Simulation summary

Within r2SCAN, tetragonal PrHg6 (P4/mmm, tetragonal) is found to have a crystallographic density Dx of 12.22 g/cc, a formation energy with respect to competing phases of 22 meV per atom and a density of states at the Fermi level of 0.48 per eV per atom. The (201) face of tetragonal MnRhZr2Te2 (P-4m2, tetragonal) (no spin) was studied in r2SCAN+rVV10 (remark: may be polar), where its E_surf equals 1.68 J/m2.